Relaxed structures from a DFT study of the aqueous cleavage of the Si-Ge bond of SiH(GeH3)2-GeH3 (a cluster model of SiGe) by water (helped by NH3); 3 further explicit waters

They can include metastable forms and fragments. Learned potentials proposed many of the starting structures.

The reactants' complex (3 Ge, 21 H, 1 N, 4 O and 1 Si atoms, singlet), relaxed in B3LYP-D4 in a continuum of water:
30
pbc="F F F"
Ge -0.723 3.079 -0.979
Si -1.041 0.952 0.063
Ge -2.133 -0.539 -1.453
Ge -2.353 1.201 2.044
O 3.197 0.38 1.098
N -0.52 -2.508 1.733
O 2.867 1.281 -1.572
O 1.781 -1.2 -2.027
O 1.885 -2.053 0.572
H 0.19 2.96 -2.219
H -0.074 4.084 -0.004
H -2.077 3.66 -1.438
H 0.284 0.394 0.434
H -3.464 0.077 -1.934
H -2.447 -1.897 -0.79
H -1.261 -0.809 -2.7
H -3.755 1.743 1.694
H -1.692 2.189 3.029
H -2.531 -0.15 2.769
H 2.74 -0.483 0.988
H 3.11 0.798 0.215
H -0.818 -1.752 2.355
H -1.251 -2.603 1.023
H 0.99 -2.233 1.019
H 2.179 1.955 -1.691
H -0.535 -3.367 2.288
H 2.427 0.426 -1.809
H 0.853 -1.169 -2.305
H 2.41 -2.857 0.7
H 1.763 -1.558 -1.103

The products' complex (3 Ge, 21 H, 1 N, 4 O and 1 Si atoms, singlet), relaxed in B3LYP-D4 in a continuum of water:
30
pbc="F F F"
Ge -1.447 -2.691 -0.258
Si -1.801 -0.575 0.826
Ge -2.885 0.878 -0.768
Ge 0.941 0.004 -2.802
O 2.924 1.687 -0.086
N 1.972 -0.886 0.749
O 0.126 0.064 4.012
O -0.427 0.046 1.412
O 0.443 2.451 0.761
H -0.542 -2.564 -1.506
H -2.777 -3.323 -0.737
H -0.768 -3.73 0.671
H -2.808 -0.825 1.907
H -4.406 1.01 -0.501
H -2.302 2.313 -0.73
H -2.741 0.386 -2.227
H 1.919 -1.119 -2.414
H 0.158 0.449 -1.562
H 1.737 1.198 -3.362
H 2.03 2.048 0.147
H 2.995 1.787 -1.047
H 2.464 -1.286 1.553
H 2.481 -0.046 0.401
H 1.922 -1.586 0.003
H 0.039 0.987 4.292
H -0.11 0.07 3.04
H 0.981 -0.573 1.029
H -0.033 -0.512 -3.876
H -0.15 2.789 0.074
H 0.064 1.55 1.001

An intermediate (3 Ge, 21 H, 1 N, 4 O and 1 Si atoms, singlet), relaxed in B3LYP-D4 in a continuum of water:
30
pbc="F F F"
Ge -1.323 1.466 3.185
Si 0.09 1.933 1.318
Ge 2.174 0.771 1.564
Ge 0.865 1.308 -2.89
O -1.18 -1.69 -2.602
N 1.078 -2.038 -0.937
O -0.555 -2.154 1.359
O -0.748 1.477 -0.051
O -2.289 -0.728 -0.24
H -2.728 2.082 3.008
H -0.704 2.043 4.476
H -1.489 -0.056 3.378
H 0.381 3.395 1.265
H 3.092 1.537 2.543
H 2.924 0.624 0.222
H 1.961 -0.646 2.136
H 1.453 2.364 -3.932
H 2.145 0.35 -2.9
H 0.063 0.461 -3.996
H 0.321 -1.965 -1.658
H -0.925 -0.913 -3.132
H -0.283 -1.564 2.079
H 1.652 -2.87 -1.102
H -1.813 0.138 -0.155
H 1.67 -1.201 -0.986
H 0.615 -2.094 0.001
H -1.282 -1.672 0.899
H -0.244 1.503 -0.933
H -3.224 -0.538 -0.074
H -1.698 -1.325 -1.847

An intermediate (3 Ge, 21 H, 1 N, 4 O and 1 Si atoms, singlet), relaxed in B3LYP-D4 in a continuum of water:
30
pbc="F F F"
Ge 1.469 -0.844 -0.715
Si -0.841 -0.553 -1.269
Ge -0.048 -0.302 -3.821
Ge -1.634 1.7 -1.432
O -1.395 -0.858 0.444
N -0.322 0.962 2.27
O 0.92 -1.094 3.83
O 1.43 2.637 0.709
O -0.338 -2.769 2.055
H 2.032 -2.15 -1.329
H 2.302 0.313 -1.321
H 1.81 -0.885 0.798
H -1.676 -1.654 -1.829
H -1.24 -0.219 -4.855
H 0.854 0.882 -4.346
H 0.741 -1.53 -4.424
H -2.639 1.898 -2.593
H -2.328 2.239 -0.149
H -0.456 2.667 -1.721
H -2.36 -0.926 0.53
H -0.818 0.331 1.593
H 0.209 0.357 2.93
H 0.328 1.583 1.743
H -1 1.531 2.784
H 0.536 -1.766 3.21
H 1.878 -1.149 3.696
H 2.12 2.076 0.32
H 0.901 2.922 -0.054
H -0.719 -2.107 1.418
H 0.283 -3.293 1.527
